Simulation summary

C5H5Br2N (space group Pca21) by r2SCAN+rVV10 -> Bader partial charge averaged over C sites 0.21 e, Bader partial charge averaged over H sites 0.20 e, Bader partial charge averaged over N sites -1.36 e, Bader partial charge averaged over Br sites -0.34 e